Simulation summary

* GaInZnO4 (R3m, no. 160), P atom occupying an O lattice site, ordered approximation, O position with 3 Ga + 1 Zn in the first coordination shell, net defect charge -1: HSE06 (remark: its small supercell probably lowers the symmetry) separation between the phosphorus atom and each of its 3 nearest gallium atoms 2.18 Å, spring constant along the P–Ga axis for each of the 3 nearest Ga atoms 13.7 eV/Å², d(P–In) to the closest In atom 2.47 Å, bond-stretching force constant k between P and its nearest In neighbor 8.1 eV/Å², d(P–Zn) to the closest Zn atom 2.93 Å, bond-stretching force constant k between P and its nearest Zn neighbor -0.2 eV/Å²
* Ru (P6_3/mmc, no. 194), Ru interstitial at the 1/3⟨11-20⟩{1-100} edge dislocation, b = 1/3⟨11-20⟩, line direction [0001], slip plane (1-100), one defect per 8.5 Å of dislocation line: RPBE on PBEsol geometries (remark: the same calculation in r2SCAN missed its lab check in other metals; may not be converged with the cell's size) defect–dislocation interaction energy, with attraction counted as positive 7.77 eV
* perovskite SrTiO3 with 4 Ba for Sr in 8 formula units, one quasi-random cell, (001) film clamped to the lattice of LaNiO3, space group P42mc, pseudocubic axes a ≤ b: r²SCAN+rVV10 (remark: this method missed its lab check; functionals give different forms of the perovskite cell; for one orientation of the dopants; the cell is polar, so this may be a frozen ferroelectric's response; r2SCAN+rVV10 missed a lab check of how strain shifts anatase's soft mode; omits the quantum motion that keeps real SrTiO3 non-polar) soft-mode frequency along the a axis 224 1/cm, wavenumber of the soft transverse optical phonon polarised along b 224 1/cm, c-axis soft-mode frequency 172 1/cm, soft-mode dielectric strength normalised to the sum over all polar phonons (E ∥ a) 0.64, soft-mode fraction of the ionic dielectric constant along b 0.64, fraction of the c-axis ionic permittivity due to the soft mode 0.50
* α-cristobalite SiO2(101) with 4.9 single silanols per nm², etch step (*O)2Si(OH)2 + H2O(g) → (*O)Si(OH)3 + *OH (H2O breaking the Si-O back bond; once the site has reacted with 1 H2O), 1.63 nm² cell: rev-vdW-DF2//r²SCAN+rVV10 (remark: r2SCAN+rVV10 missed its lab check on barriers; a higher saddle may lie on the way) activation energy E_a with respect to the adsorbed reactant state 1.34 eV, energy of the transition state with respect to the infinitely separated reactants 0.62 eV, energy barrier for the reverse reaction 0.78 eV
* decomposition of adsorbed Al(acac)(CH3CH(CH2)CH3)2 to adsorbed Al(CH3CH(CH2)CH3)2 and adsorbed acetylacetonate on the Al/Sc-terminated (111) surface of Al3Sc, acac: acetylacetonate: harmonic transition-state theory on r²SCAN+rVV10//rev-vdW-DF2 (remark: the same calculation in rev-vdW-DF2 missed its lab check on barriers; DFT didn't follow the whole path) log₁₀ of the forward rate constant k_f (s⁻¹) at 200 °C 8.6, log₁₀ of the forward rate constant k_f (s⁻¹) at 300 °C 9.5, log₁₀ of the forward rate constant k_f (s⁻¹) at 400 °C 10.1, base-10 logarithm of the per-site reverse rate constant in s⁻¹ at 300 °C and unit coverages 6.2, log10 of the reaction probability per incident gas molecule at 300 °C 0.0
* fluorine-on-oxygen substitutional defect in amorphous indium-gallium-zinc oxide (In:Ga:Zn molar ratio of 2:3:1), in place of an O atom that had three In nearest neighbors at 2.05, 2.08 and 2.11 Å: HSE06 (relaxed in HSE06) (remark: a learned potential made the glass; not checked against measurements; one site in one model; the glass itself moved as HSE06 relaxed it) energy change on filling the oxygen vacancy from ½F2 (charge 0 before and +1 after, Fermi level at the conduction band edge, negative if favourable) -4.20 eV, energy change on filling the oxygen vacancy from ½F2 (charge +2 before and +1 after, Fermi level at the conduction band edge, negative if favourable) -4.41 eV
* the reaction Mo(CH3)Cl4* → MoCl4* + CH3* on Mo(110): harmonic transition-state theory on rev-vdW-DF2 (remark: this method missed its lab check on barriers; only an estimate, as no saddle converged; a reactant or product has no intact minimum) base-10 logarithm of the per-site reverse rate constant in s⁻¹ at 300 °C and unit coverages 0.0
* α-Al2O3 (R-3c, no. 167), As atom occupying an Al lattice site: r2SCAN unpaired electron number in the q = +2 state 0.0, unpaired electron number in the q = 0 state 0.0, unpaired electron number in the q = -1 state 1, unpaired electron number in the q = -2 state 0.0, unpaired electron number in the q = -4 state 0.0, m_loc(As), q = -1, PAW-sphere projection 0.45 μB
* gas-phase reaction LaCp3 + NH3 → LaCp2(NH2) + CpH: CCSD(T)//PBE0-D3(BJ) (remark: not checked against measurements; the saddle lies below the separated products; the barrier from the reactants' complex may be much higher) one-step activation enthalpy at 298 K relative to the separated reactants 90.5 kJ mol⁻¹
* CO2/Co(0001): r²SCAN+rVV10//rev-vdW-DF2 (remark: the same calculation in rev-vdW-DF2 missed its lab check on binding energies) free energy of adsorption with harmonic vibrational contributions at 200 °C and 10 Pa 0.72 eV, free energy of adsorption with harmonic vibrational contributions at 300 °C and 10 Pa 0.90 eV, free energy of adsorption with harmonic vibrational contributions at 400 °C and 10 Pa 1.09 eV
* an extra In atom in amorphous Si2N2O, charge +2, mean over cells' lowest sites: r2SCAN (remark: a learned potential made the glass; the guest binds to a flaw of the glass in some cells) q_Bader(In) 1.32 e, total magnetic moment 1 μB
* hexagonal La2O3, Zn atom occupying a La lattice site, spin state with total moment 0 μB for defect charge -1 and 1 μB for defect charge -2: HSE06 (remark: one charge is never the lowest (negative U); one vibration describes it poorly; from an extrapolated curve; such barriers missed their lab check, and real ones can be far lower) classical barrier to electron trapping by the defect in charge state -1, from configuration-coordinate curves 0.25 eV, Marcus activation energy for electron capture by the defect in charge state -1 0.21 eV